{"formula": "Co1 F1 K2 O2", "sg": "P-3m1", "xc": "r2SCAN", "E_form [eV/atom]": -1.8}
{"formula": "ZrAuAl", "sg": "P63/mmc", "xc": "BEEF-vdW", "E_form [eV/atom]": -0.5}
{"formula": "Lu2AlSi2", "sg": "Immm", "xc": "MACE-MPA-0 (machine-learned potential)", "E_form [eV/atom]": -0.7}
{"formula": "Ag1 Ti5", "sg": "Cmmm", "xc": "r2SCAN", "E_form [eV/atom]": 0.1}
{"formula": "ordered GaP0.25As0.75", "sg": "P3m1", "xc": "BEEF-vdW", "E_form [eV/atom]": -0.3}
{"formula": "orthorhombic VIr", "xc": "optB86b-vdW", "remark": "doubtful: it includes the strain energy of another functional's geometry", "E_form [eV/atom]": -0.5}
{"formula": "SrLi6F8", "sg": "R-3", "xc": "r2SCAN+D3(BJ)", "remark": "doubtful: it includes the strain energy of another functional's geometry", "E_form [eV/atom]": -3.3}
{"formula": "In4Ga3AlSb8", "sg": "P-4m2", "xc": "rev-vdW-DF2", "remark": "doubtful: it includes the strain energy of another functional's geometry", "E_form [eV/atom]": -0.1}
{"formula": "Ca1 Sn2 Te3", "sg": "P-3m1", "xc": "r2SCAN", "E_form [eV/atom]": -0.8}
{"formula": "Au2 In1", "sg": "I4/mmm", "xc": "r2SCAN", "E_form [eV/atom]": -0.2}
{"formula": "TaRu3Ga2", "sg": "P4/mmm", "xc": "MS-B86bl", "E_form [eV/atom]": -0.5}
{"formula": "Hf1 Si1 Ti1", "sg": "P4/nmm", "xc": "MACE-MPA-0 (machine-learned potential)", "E_form [eV/atom]": -0.8}